## an O vacancy with added N near the interface of amorphous HfO2 on amorphous InGa3Zn2O8, 2.5 Å into the amorphous InGa3Zn2O8 from interface 1
DFT-r2SCAN results
remark: one site in one model; shallow levels aren't counted; includes a wider rearrangement of the stack; its depth differs with its charge
stable charge with the Fermi level at the VBM of amorphous InGa3Zn2O8: 4 e
stable charge with the Fermi level at the CBM of amorphous InGa3Zn2O8: -1 e

## gas-phase ion-pair formation e⁻ + As(OEt)3 → As(OEt)2⁺ + OEt⁻ + e⁻
B2GP-PLYP-D3(BJ)//ωB97X-D3(BJ) results
remark: not checked against measurements
thermochemical threshold energy at 0 K: 8.39 eV

## Cl transfer from adsorbed CH3Cl to the Si/Ti-terminated C54-TiSi2(131) surface (unit cell with a < b < c) to give CH3* and Cl*
r2SCAN+rVV10//rev-vdW-DF2 results
remark: not checked against measurements
reaction energy (each species adsorbed separately): -1.91 eV

## gaseous HfCp2(OH), name: bis(cyclopentadienyl)(hydroxo)hafnium
ωB97M-V//ωB97X-D3(BJ) results
Hf 5d share of the orbital emptied by vertical ionization: 68 %
Hf 6s share of the orbital emptied by vertical ionization: 15 %
C 2p share of the orbital emptied by vertical ionization: 12 %
share of the orbital emptied by vertical ionization that lies outside the free atoms' occupied shells: 4 %
root-mean-square radius of the orbital emptied by vertical ionization: 1.8 Å

## an O vacancy with added F near the interface of amorphous HfO2 on amorphous In2O3, 0.0 Å into the amorphous HfO2 from interface 1
HISS results
remark: one site in one model; a lower structure may be missing; not checked against measurements
binding energy (positive if bound) relative to a free F atom (Fermi level at the VBM of amorphous In2O3): 2.63 eV
binding energy (positive if bound) relative to a free F atom (Fermi level at mid-gap of amorphous In2O3): 4.11 eV
binding energy (positive if bound) relative to a free F atom (Fermi level at the CBM of amorphous In2O3): 5.59 eV

## gaseous AlMe2(acac)⁺, doublet, cation of: (acetylacetonato)dimethylaluminium
ωB97X-D3(BJ) results
shortest Al-C distance (center to ligand): 1.928 Å
longest Al-C distance (center to ligand): 2.250 Å
Al-O distance (center to ligand): 1.766 Å
C-Al-C angle: 99 degrees
smallest C-Al-O angle: 102 degrees
largest C-Al-O angle: 125 degrees

## the gas-phase reaction La(vinyl)Cl2 → LaCl2 + vinyl
ωB97M(2)//PBE0-D3(BJ) results
remark: not checked against measurements
bond dissociation enthalpy at 298 K: 339.4 kJ/mol

## gaseous Ta(SH)3, name: tris(sulfanyl)tantalum
PBE0-D3(BJ)//ωB97X-D3(BJ) results
remark: a ground state's spin is unsure; the neutral has a lower form
electronic energy of the triplet relative to the singlet: -0.10 eV

## amorphous In-Ga-Zn oxide (In:Ga:Zn = 1:3:6), Ga atom (bonded to 4 O; 3.82 Å from the defect) at interstitial H (charge +1; as a hydroxyl; nearest metals Zn at 2.4 Å, Zn at 2.5 Å, Zn at 2.5 Å, Zn at 2.6 Å and Ga at 2.8 Å)
HSE06 on r2SCAN geometries results
remark: such values missed their lab check; a learned potential made the glass
quadrupole coupling C_Q of ⁷¹Ga: 14.1 MHz

## reaction Al(acac)* → Al* + acac* on Al/Sc-terminated Al3Sc(111), acac: acetylacetonate
rev-vdW-DF2 results
remark: DFT didn't follow the whole path
Al-C distance in the transition state (breaking bond): 3.24 Å
magnitude of the transition state's imaginary frequency (rigid slab): 38 cm-1
net Bader charge on the adsorbate in the transition state: -2.26 e
zero-point correction to the forward barrier: -0.06 eV

## t-phase ZrO2 (P42/nmc) with 6.25% Ba (cation-site basis) and 3.12% compensating O vacancies (O-site basis), epitaxially strained to the (111) plane of the polar phase at 0% biaxial strain, in its own lowest-energy orientation, single Zr30Ba2O62 SQS
DFT-PBEsol results
remark: not checked against measurements; the tetragonal cell is distorted, and is tetragonal only on average
shortest edge of the pseudocubic cell: 5.108 Å
middle edge of the pseudocubic cell: 5.137 Å
longest edge of the pseudocubic cell: 5.184 Å

## amorphous indium gallium oxide with an atomic In:Ga ratio of 1:2, In atom (bonded to 6 O; to 5 O without the defect; 3.06 Å from the defect) at interstitial H (charge -1; as a hydroxyl; nearest metals Ga at 2.3 Å, Ga at 2.5 Å, In at 2.7 Å, Ga at 2.9 Å and In at 3.1 Å)
DFT-r2SCAN results
remark: not checked against measurements; a learned potential made the glass; metals trap two of the electrons, and in HSE06 such forms are almost never as stable as charge +1; without the cell's charged background, about 0.2 eV higher per unit of positive charge; with the core hole its sign may differ
initial-state In 1s binding-energy shift (relative to its element's mean in the defect-free film): 0.44 eV
initial-state In 1s binding-energy shift (relative to the same atom without the defect): 0.19 eV

## gas-phase dissociation HCOOMe⁺ → CH2OCHO⁺ + H, parent molecule: methyl formate
ωB97M-V//ωB97X-D3(BJ) results
remark: not checked against measurements
dissociation energy at 0 K: 1.31 eV

## c-Si, F at an interstitial site paired with a substitutional Al dopant, q = 0
DFT-r2SCAN results
remark: such values missed their lab check; one k-point can split like atoms by about 0.3 eV; the frozen core may make Si's shifts 10 to 20% too large
initial-state Si 2p binding-energy shift from the perfect crystal (one atom 2.6 Å from the defect's centre): 1.08 eV
initial-state Si 2p binding-energy shift from the perfect crystal (mean over 3 atoms 2.7 Å from the defect's centre): -0.61 eV
initial-state Si 2p binding-energy shift from the perfect crystal (mean over 3 atoms 3.7 Å from the defect's centre): 0.04 eV
initial-state Si 2p binding-energy shift from the perfect crystal (mean over 4 atoms 3.9 Å from the defect's centre): -0.01 eV
initial-state Si 2p binding-energy shift from the perfect crystal (mean over 3 atoms 4.2 Å from the defect's centre): -0.09 eV
initial-state Si 2p binding-energy shift from the perfect crystal (mean over 3 atoms 4.3 Å from the defect's centre): 0.10 eV

## Ti in P63/mmc, interstitial Si
PBEsol on r2SCAN geometries results
remark: not checked against measurements
solution energy (against bulk Si): 0.67 eV

## AlBrCl2* → AlCl2* + Br* on the Al-terminated Al3Ti(110) surface
RPBE//rev-vdW-DF2 results
remark: this method puts whole depositions too far uphill
reaction energy (each species adsorbed separately): 0.05 eV

## the aqueous cleavage of the Ge-H bond of GeH(GeH3)2-H (a cluster model of germanium) by HCl, 3 further explicit waters, etchant at 1 mol/L, its parts already together, direct path with no adduct
ωB97M-V/SMD//B3LYP-D4 results
remark: this method missed its lab check; the change with temperature is unreliable; ωB97M-V's barriers for Ge and SiGe are far above those from measured etch rates
Gibbs energy barrier at 80 °C (largest rise from the reactants or any minimum reached first): 124.6 kJ/mol
log10 of the Eyring rate per bond in s⁻¹ (80 °C, 1 mol/L of preassociated etchant): -5.6

## an extra K atom in amorphous Y2O3, charge +1, mean over cells
DD-PBE0 on r2SCAN geometries results
remark: not checked against measurements; a learned potential made the glass
barrier to migrate 10 Å from its lowest site: 3.29 eV

## gaseous Co(OSi(NH2)3)Cp
PBE0-D3(BJ)//ωB97X-D3(BJ) results
remark: a ground state's spin is unsure
energy of the doublet relative to the quartet: 16.9 kJ/mol

## amorphous In-Ga-Zn oxide (In:Ga:Zn = 1:3:2), H atom (neighbours Zn at 1.66 Å (which has 3 O), In at 2.07 Å (4 O); nearest O at 2.76 and 2.86 Å) at an O vacancy holding one H (charge +1; as H on metal; the missing O was bonded to 1 In, 1 Ga and 1 Zn; nearest metals Zn at 1.8 Å, In at 2.2 Å, Ga at 2.7 Å, Zn at 3.3 Å and Zn at 3.7 Å)
LAK on r2SCAN geometries results
remark: such values missed their lab check, which had only other elements; a learned potential made the glass
quadrupole coupling C_Q of ²H: 0.057 MHz
field-gradient asymmetry η: 0.27

## surface reaction CH3C(C)NC_ads → CH3CC_ads + CN_ads at the Al/Co-terminated (110) surface of CoAl
optB88-vdW//rev-vdW-DF2 results
remark: not checked against measurements; the program warned about an electronic state
reaction energy (each species adsorbed separately): -0.21 eV

## polar orthorhombic (Pca21) HfO2 with Ce on 12.5% of the cation sites, with the dopants filling adjacent cation planes in turn, normal to the polar phase's c axis, stress-free, Hf28Ce4O64 cell
DFT (LDA) results
lattice constant a: 5.216 Å
lattice constant b: 5.038 Å
lattice constant c: 5.056 Å

## substitutional H on an O site in amorphous indium gallium oxide (In/Ga = 1/1), site average
DD-PBE0 + transition-state theory with r2SCAN prefactors results
remark: a learned potential made the glass; not checked against measurements; in r2SCAN it would probably ionise first at some sites
log10 of the lowest-barrier hop's rate per second (charge +1, from H on metal to a hydroxyl, at 100 °C): -2.0
log10 of the lowest-barrier hop's rate per second (charge +1, from H on metal to a hydroxyl, at 250 °C): 2.3
log10 of the lowest-barrier hop's rate per second (charge +1, from H on metal to a hydroxyl, at 400 °C): 4.7

## zinc-blende AlP in F-43m, interstitial C
DFT-HSE06 results
remark: a lower state may be missing; this method missed its lab check on levels
emission width at 300 K (electron capture at charge +1): 0.39 eV